1. KAlSi2S6 [P1]: G0W0 with the Bethe-Salpeter equation (from r2SCAN) (remark: estimated for the indirect exciton, with the direct one at 4.62 eV) calculated optical gap by G0W0 and the Bethe-Salpeter equation 4.53 eV
2. Li2FeCl5 [C2/c]: r2SCAN+U energy of formation -1.53 eV per atom
3. ScMnP [P4/nmm]: r2SCAN meta-GGA largest atomic moment 3.14 μB, magnetisation 0.76 T, size of the spin polarisation at Fermi level 57 %, lead of parallel spins over the best other order 11 meV per magnetic atom
4. Hg3(BO3)2 [R-3c]: r2SCANh calculated least direct gap 3.97 eV, density 7.82 g/cm³